Calculated properties

ZrCo$_2$Si$_2$ (001) (space group I4/mmm), ISPIN = 1; r2SCAN; E$_{surf}$: 2.2 J/m2
Zr$_3$P (100) (space group I$\bar{4}$); r2SCAN; E$_{surf}$: 1.9 J/m2